| compound | case | method | remark | result |
|---|---|---|---|---|
| CH₃C(CH₂)C(CH₂)(CH₃)O* dissociation to CH₃C(CH)C(CH₂)(CH₃)O* + H* at the (0001) surface of ruthenium | - | optB88-vdW//rev-vdW-DF2 | not checked against measurements | reaction energy (each species adsorbed separately) -0.17 eV |
| SiOCH, modeled as methylated amorphous SiO₂ with 2.8 Si-CH₃ and 1.4 OH per nm² | reaction O-H* + Si2Cl6 → O-SiCl3* + SiHCl3, cell footprint 1.45 nm² | HSE06-D3(BJ)//r2SCAN+rVV10 | not checked against measurements; one patch of a glass that a learned potential made; the slab may have a lower form | reaction energy (from the separated reactants to the adsorbed products) -2.11 eV; reaction energy (from the separated reactants to the separated products) -1.41 eV; desorption energy of the gaseous product 0.69 eV |
| the reaction HF* → F* + H* on Mo(110) | - | r2SCAN+rVV10//rev-vdW-DF2 | not checked against measurements | reaction energy (each species adsorbed separately) -1.88 eV |
| WHCl₅* dissociation to WCl₅* + H* at the (110) surface of tungsten | - | rev-vdW-DF2 | this method puts whole depositions too far uphill; a pose with a barely broken bond is lower | reaction energy (each species adsorbed separately) -1.28 eV |
| non-crystalline Si₃N₄ with 4.3 surface NH₂ and 4.3 surface NH per square nanometer | reaction C2H3O2* + H* → AcOH at a full inhibitor layer of acetic acid (bound by AcOH + NH2* → C2H3O2* + NH3; 4.3 per nm²), cell footprint 1.16 nm² | optB88-vdW//r2SCAN+rVV10 | r2SCAN+rVV10 missed its lab check on layers' densities and losses; its edge-sharing tetrahedra may be unusually reactive; one patch of a glass that a learned potential made; the slab has a lower form | reaction energy (to the adsorbed products) 1.94 eV; reaction energy (to the separated products) 4.05 eV; desorption energy of the gaseous product 2.12 eV |
| step in which adsorbed CHCHCHCHC(C)O and adsorbed O react to give adsorbed CCHCHCHC(C)O and adsorbed OH on Ir(211) | - | RPBE//rev-vdW-DF2 | not checked against measurements | reaction energy (each species adsorbed separately) 0.24 eV |
| reaction HI* → H* + I* on Ni/Si-terminated NiSi(010) (axes b < a < c) | - | rev-vdW-DF2 | not checked against measurements | reaction energy (each species adsorbed separately) -1.60 eV |
| fluorinated bixbyite In2O3(111), with 3.4 F per nm² | ligand transfer F* + SOCl2 → Cl* + SOFCl, which hands Cl to a top In atom (originally bonded to 3 O and 3 F), 1.78 nm² cell | HSE06-D3(BJ)//r2SCAN+rVV10 | not checked against measurements; the product has a lower form | reaction energy (from the separated reactants to the separated products) 0.85 eV; desorption energy of the gaseous product 0.67 eV |
| RhCl(CO)(ads) → RhCl(ads) + CO(ads) on Cl-covered Rh(111), initial Cl coverage 3.0 atoms nm⁻² | 1.01 nm² of surface per periodic cell | optB88-vdW//rev-vdW-DF2 | this method puts whole depositions too far uphill | reaction energy (each species adsorbed separately) 0.55 eV |
| Al(CH₃)₃Cl* → Al(CH₃)₂Cl* + CH₃* on Al-terminated γ-TiAl(110) | - | RPBE//rev-vdW-DF2 | this method puts whole depositions too far uphill | reaction energy (each species adsorbed separately) -0.33 eV |
| otherwise H-covered Si(001)-2×1 | reaction SiHCl* → Si* + HCl(g) (elimination from an adsorbed fragment; the group's Cl leaves with one of its own H atoms) bridging the two atoms of one dimer (Si and Si), 2.36 nm² cell | RPBE//r2SCAN+rVV10 | not checked against measurements | reaction energy (to the separated products) 2.02 eV; reaction energy (to the adsorbed products, before desorption) 2.11 eV; desorption energy of the gaseous product -0.09 eV |